Calculated properties

crystal & symmetry & method & computed energy band gap [eV] \\
\hline
Ag7Hg4AlSn3TcTe8Se8 & P1 & HSE06 & 0.6 \\